First-principles data

InGaZnO$_4$ (amorphous, quench rate = 3 K/ps), O atom (bonded to 2 In and 1 Ga; 2.67 Å from the defect) at interstitial H (charge -1; as a hydroxyl; nearest metals Zn at 2.3 Å, Ga at 2.3 Å, In at 2.5 Å, Ga at 2.8 Å and In at 2.8 Å) | r²SCAN (remark: not checked against measurements; a learned potential made the glass; it may ionize in a larger cell; metals trap two of the electrons, and in HSE06 such forms are almost never as stable as charge +1; without the cell's charged background, about 0.2 eV higher per unit of positive charge; with the core hole its sign may differ) | initial-state O 1s binding-energy shift (relative to its element's mean in the defect-free film) 0.04 eV | initial-state O 1s binding-energy shift (relative to the same atom without the defect) 0.01 eV
In-Ga-Zn oxide (amorphous, 3:1:1 metal atomic ratio), O atom (bonded to 2 In and 1 Ga; 3.73 Å from the defect) at an O vacancy holding one H (charge -1; as H on metal; the missing O was bonded to 3 In and 1 Ga; nearest metals Ga at 1.4 Å, In at 2.0 Å, In at 2.5 Å, In at 3.6 Å and Ga at 3.9 Å) | r²SCAN (remark: not checked against measurements; a learned potential made the glass; metals trap two of the electrons, and in HSE06 such forms are almost never as stable as charge +1; without the cell's charged background, about 0.2 eV higher per unit of positive charge; with the core hole its sign may differ) | initial-state O 1s binding-energy shift (relative to its element's mean in the defect-free film) 0.02 eV | initial-state O 1s binding-energy shift (relative to the same atom without the defect) 0.06 eV
In-Ga-Zn oxide (amorphous, 4:1:1 metal atomic ratio), O atom (bonded to 2 In and 1 Ga; 3.33 Å from the defect) at an O vacancy (charge +2; the missing O was bonded to 3 In and 1 Ga; nearest metals Ga at 2.1 Å, In at 2.5 Å, In at 2.5 Å, In at 2.6 Å and Zn at 2.8 Å) | r²SCAN (remark: not checked against measurements; a learned potential made the glass; without the cell's charged background, about 0.2 eV higher per unit of positive charge; with the core hole its sign may differ) | initial-state O 1s binding-energy shift (relative to its element's mean in the defect-free film) 0.33 eV | initial-state O 1s binding-energy shift (relative to the same atom without the defect) 0.10 eV
amorphous In-Ga-Zn oxide (In:Ga:Zn = 3:1:2), O atom (bonded to 1 In, 1 Ga and 1 Zn; 2.42 Å from the defect) at interstitial H (charge -1; as a hydroxyl; nearest metals In at 2.4 Å, In at 2.5 Å, Ga at 2.6 Å, Zn at 2.7 Å and Zn at 2.8 Å) | r²SCAN (remark: not checked against measurements; a learned potential made the glass; metals trap two of the electrons, and in HSE06 such forms are almost never as stable as charge +1; without the cell's charged background, about 0.2 eV higher per unit of positive charge; with the core hole its sign may differ) | initial-state O 1s binding-energy shift (relative to its element's mean in the defect-free film) -0.17 eV | initial-state O 1s binding-energy shift (relative to the same atom without the defect) -0.25 eV
amorphous In-Ga-Zn oxide (In:Ga:Zn = 1:2:1), O atom (bonded to 2 In and 1 Ga; 3.58 Å from the defect) at an O vacancy (charge 0; the missing O was bonded to 1 In and 2 Ga; nearest metals In at 1.6 Å, Ga at 1.7 Å, Ga at 2.1 Å, Ga at 3.5 Å and Ga at 3.7 Å) | r²SCAN (remark: not checked against measurements; a learned potential made the glass; with the core hole its sign may differ) | initial-state O 1s binding-energy shift (relative to its element's mean in the defect-free film) -0.58 eV | initial-state O 1s binding-energy shift (relative to the same atom without the defect) -0.30 eV
In-Ga-Zn oxide (amorphous, 1:3:2 metal atomic ratio), O atom (bonded to 1 In and 2 Ga; 1.66 Å from the defect) at interstitial H (charge +1; as a hydroxyl; nearest metals Ga at 2.4 Å, Ga at 2.5 Å, Ga at 2.5 Å, Ga at 2.7 Å and In at 3.2 Å) | r²SCAN (remark: not checked against measurements; a learned potential made the glass; without the cell's charged background, about 0.2 eV higher per unit of positive charge; with the core hole its sign may differ) | initial-state O 1s binding-energy shift (relative to its element's mean in the defect-free film) 0.51 eV | initial-state O 1s binding-energy shift (relative to the same atom without the defect) 0.39 eV
In-Ga-Zn oxide (amorphous, 1:1:4 metal atomic ratio), O atom (bonded to 4 Zn; 2.83 Å from the defect) at an O vacancy holding two H (charge 0; as two H on metals; the missing O was bonded to 2 Ga and 1 Zn; nearest metals Zn at 1.9 Å, Ga at 1.9 Å, Ga at 2.1 Å, Ga at 3.0 Å and Ga at 3.1 Å) | r²SCAN (remark: not checked against measurements; a learned potential made the glass; includes a lasting rearrangement of the glass; with the core hole its sign may differ) | initial-state O 1s binding-energy shift (relative to its element's mean in the defect-free film) 0.43 eV | initial-state O 1s binding-energy shift (relative to the same atom without the defect) 0.35 eV
amorphous ternary oxide containing indium and gallium in a mole ratio of 1 to 2, O atom (neighbours Ga at 1.86 Å (which has 4 O), Ga at 1.91 Å (4 O), In at 2.16 Å (5 O)), quenched sample no. 1, free of defects | r²SCAN (remark: not checked against measurements; a learned potential made the glass) | initial-state O 1s binding-energy shift (relative to its element's mean in the defect-free film) 0.42 eV
In-Ga-Zn oxide (amorphous, 2:2:1 metal atomic ratio), O atom (bonded to 2 Ga and 1 Zn; 2.92 Å from the defect) at interstitial H (charge +1; as a hydroxyl; nearest metals In at 2.6 Å, Ga at 2.6 Å, In at 2.7 Å, Ga at 2.7 Å and Ga at 3.0 Å) | r²SCAN (remark: not checked against measurements; a learned potential made the glass; without the cell's charged background, about 0.2 eV higher per unit of positive charge; with the core hole its sign may differ) | initial-state O 1s binding-energy shift (relative to its element's mean in the defect-free film) 0.63 eV | initial-state O 1s binding-energy shift (relative to the same atom without the defect) 0.24 eV
amorphous ternary oxide containing gallium and zinc in a mole ratio of 5 to 1, O atom (of a hydroxyl; neighbours Ga at 1.90 Å (which has 4 O), Ga at 1.93 Å (5 O); H at 0.996 Å; 1.0 Å from the defect) at an O vacancy holding two H (charge +2; as one H on metal and a hydroxyl; the missing O was bonded to 2 Ga and 2 Zn; nearest metals Ga at 1.8 Å, Zn at 2.2 Å, Ga at 2.3 Å, Zn at 2.5 Å and Ga at 3.2 Å) | r²SCAN (remark: not checked against measurements; a learned potential made the glass; without the cell's charged background, about 0.2 eV higher per unit of positive charge; with the core hole its sign may differ) | initial-state O 1s binding-energy shift (relative to its element's mean in the defect-free film) 0.41 eV | initial-state O 1s binding-energy shift (relative to the same atom without the defect) 1.31 eV
In-Ga-Zn oxide (amorphous, 1:1:2 metal atomic ratio), O atom (bonded to 1 In, 1 Ga and 1 Zn; 3.95 Å from the defect) at interstitial H (charge +1; as a hydroxyl; nearest metals In at 2.5 Å, Zn at 2.5 Å, In at 2.7 Å, In at 2.7 Å and Zn at 2.7 Å) | r²SCAN (remark: not checked against measurements; a learned potential made the glass; without the cell's charged background, about 0.2 eV higher per unit of positive charge; with the core hole its sign may differ) | initial-state O 1s binding-energy shift (relative to its element's mean in the defect-free film) -0.05 eV | initial-state O 1s binding-energy shift (relative to the same atom without the defect) 0.15 eV
amorphous In-Ga-Zn oxide (In:Ga:Zn = 2:1:2), O atom (bonded to 1 In and 3 Zn; 3.81 Å from the defect) at an O vacancy holding one H (charge -1; as H on metal; the missing O was bonded to 2 In and 2 Zn; nearest metals In at 2.2 Å, In at 2.2 Å, Zn at 2.5 Å, Zn at 2.9 Å and Zn at 3.0 Å) | r²SCAN (remark: not checked against measurements; a learned potential made the glass; it may ionize in a larger cell; metals trap two of the electrons, and in HSE06 such forms are almost never as stable as charge +1; includes a lasting rearrangement of the glass; without the cell's charged background, about 0.2 eV higher per unit of positive charge; with the core hole its sign may differ) | initial-state O 1s binding-energy shift (relative to its element's mean in the defect-free film) 0.01 eV | initial-state O 1s binding-energy shift (relative to the same atom without the defect) 0.19 eV
amorphous In-Zn oxide (In:Zn = 1:5), O atom (bonded to 2 In and 2 Zn; 3.83 Å from the defect) at an O vacancy holding two H (charge +2; as one H on metal and a hydroxyl; the missing O was bonded to 3 In; nearest metals In at 2.1 Å, In at 2.2 Å, In at 2.9 Å, Zn at 3.5 Å and In at 3.6 Å) | r²SCAN (remark: not checked against measurements; a learned potential made the glass; without the cell's charged background, about 0.2 eV higher per unit of positive charge; with the core hole its sign may differ) | initial-state O 1s binding-energy shift (relative to its element's mean in the defect-free film) -0.41 eV | initial-state O 1s binding-energy shift (relative to the same atom without the defect) -0.15 eV
amorphous ternary oxide containing indium and zinc in a mole ratio of 1 to 3, O atom (bonded to 3 In and 1 Zn; to 3 In and 2 Zn without the defect; 2.66 Å from the defect) at an O vacancy holding one H (charge +1; as H on metal; the missing O was bonded to 3 In and 1 Zn; nearest metals Zn at 2.0 Å, In at 2.1 Å, In at 2.2 Å, In at 2.7 Å and Zn at 2.8 Å) | r²SCAN (remark: not checked against measurements; a learned potential made the glass; without the cell's charged background, about 0.2 eV higher per unit of positive charge; with the core hole its sign may differ) | initial-state O 1s binding-energy shift (relative to its element's mean in the defect-free film) -0.05 eV | initial-state O 1s binding-energy shift (relative to the same atom without the defect) 0.00 eV
In-Ga-Zn oxide (amorphous, 1:3:6 metal atomic ratio), O atom (bonded to 1 In, 1 Ga and 2 Zn; 2.48 Å from the defect) at an O vacancy (charge +2; the missing O was bonded to 1 Ga and 3 Zn; nearest metals Zn at 2.0 Å, Zn at 2.5 Å, Zn at 2.7 Å, Ga at 2.8 Å and Ga at 3.1 Å) | r²SCAN (remark: not checked against measurements; a learned potential made the glass; includes a lasting rearrangement of the glass; without the cell's charged background, about 0.2 eV higher per unit of positive charge; with the core hole its sign may differ) | initial-state O 1s binding-energy shift (relative to its element's mean in the defect-free film) 0.34 eV | initial-state O 1s binding-energy shift (relative to the same atom without the defect) -0.04 eV
amorphous ternary oxide containing indium and gallium in a mole ratio of 1 to 5, O atom (bonded to 3 Ga; 2.77 Å from the defect) at an O vacancy (charge 0; the missing O was bonded to 3 Ga; nearest metals Ga at 1.4 Å, Ga at 1.5 Å, Ga at 2.3 Å, Ga at 2.7 Å and Ga at 3.4 Å) | r²SCAN (remark: not checked against measurements; a learned potential made the glass; includes a lasting rearrangement of the glass; with the core hole its sign may differ) | initial-state O 1s binding-energy shift (relative to its element's mean in the defect-free film) 0.11 eV | initial-state O 1s binding-energy shift (relative to the same atom without the defect) 0.37 eV